Calculated properties

Within r2SCAN+SOC, the (001) face of ZrIn<sub>2</sub> (I4<sub>1</sub>/amd) (6.8 Å film) (remark: doubtful) is found to have a density of states within about 0.2 eV of the Fermi energy of 0.473 states/eV per atom.
A Nb-for-Cd substitution (Nb<sub>Cd</sub>) in wurtzite CdSe (5.56% Nb) was studied in DFT-HSE06, where its total spin magnetic moment of the cell equals 3 μB and its max. atomic spin moment m<sub>s</sub> equals 1.489 μB.
Within DFT-PBEsol, a neutral Cu-on-In antisite in Cu2InAlO4 (Pmma) (32-atom cell, from the pure elements) is found to have a defect formation enthalpy ΔH<sub>f</sub> of 2.45 eV.
Within optB88-vdW, the (10-10) face of Hf<sub>6</sub>GaP<sub>2</sub> (P-62m) (6.2 Å film) is found to have a density of states within about 0.2 eV of the Fermi energy of 1.341 states/eV per atom.
Within PET-OMat-S (machine-learned potential), a Zn-for-Si substitution (Zn<sub>Si</sub>) in Ca<sub>4</sub>Al<sub>3</sub>Si (Pmm2) (1 in 4) is found to have a ΔE<sub>sub</sub> of 0.70 eV.
A neutral Ge vacancy defect (Vac<sub>Ge</sub>) (site 3 of 3) in HfMn<sub>6</sub>Ge<sub>6</sub> (P6/mmm) (39-atom cell, from the pure elements) was studied in MACE-MPA-0 (machine-learned potential), where its defect formation enthalpy ΔH<sub>f</sub> equals 2.06 eV.
Within DFT-r2SCAN, the (001) face of Rh<sub>5</sub>Pt<sub>4</sub> (I4/mmm) (3.8 Å film) is found to have a calculated bandgap energy of 0.00 eV.
Within DFT-PBEsol, the (010) face of Ag<sub>5</sub>F<sub>6</sub> (C2/m) (9.7 Å film) is found to have a density of states within about 0.2 eV of the Fermi energy of 0.549 states/eV per atom.
Within DFT-PBEsol, VCr (Imma) is found to have a density of states within about 0.2 eV of the Fermi energy of 0.813 states/eV per atom and a mean Fermi speed of 4.152 10⁵ m/s.
Within DFT-r2SCAN, a neutral Si vacancy (site 3 of 5) in SnSi5C4Ge2 (Pm) (24-atom cell, from the pure elements) is found to have a defect formation enthalpy ΔH<sub>f</sub> of -1.10 eV.
Neutral antisite Nb on the Ru sublattice (Nb<sub>Ru</sub>) (13-fold site) in NbRu<sub>3</sub>Si<sub>2</sub> (P4/mmm) (24-atom cell, from the pure elements) was studied in PET-OMat-S (machine-learned potential), where its defect formation enthalpy ΔH<sub>f</sub> equals 1.57 eV.
Ga substituting for Zn (next to 4 Ru and 8 Zn) in RuAg2Zn5 (C2/m) (1 in 20) was studied in PET-OMAD-S (machine-learned potential), where its ΔE<sub>sub</sub> equals -0.14 eV.
The (010) face of Li<sub>3</sub>SbNi<sub>2</sub>O<sub>6</sub> (C2/m) (8.9 Å film) was studied in DFT-HSE06, where its max. atomic spin moment m<sub>s</sub> equals 1.722 μB.
A neutral Ge vacancy in Mg2GeO4 (Fddd) (28-atom cell, from the pure elements) was studied in DFT-r2SCAN, where its defect formation enthalpy ΔH<sub>f</sub> equals 11.22 eV.
Y4AlCl5(010) (C2/m) (7.5 Å slab) was studied in DFT-HSE06, where its IP equals 2.90 eV.
Within MACE-MPA-0 (machine-learned potential), the (100) face of RbNbAsO<sub>5</sub>Cl (P4/nmm) (13.4 Å film) is found to have a specific surface energy of 0.36 J m-2.